Q: What does r2SCAN+rVV10 give for 8.8 O per nm² adsorbed on fully H-capped Ge(110) (one H on every topmost Ge) (1.36 nm² cell) (remark: from a provisional projection)?
A: The mean O-Ge ICOHP (added O bonded to 1 Ge and 1 H) is -7.00 eV, the mean O-Ge bond order ICOBI (added O bonded to 1 Ge and 1 H) is 0.80, the mean O-H ICOHP (added O bonded to 1 Ge and 1 H) is -9.19 eV and the mean O-H bond order ICOBI (added O bonded to 1 Ge and 1 H) is 0.72.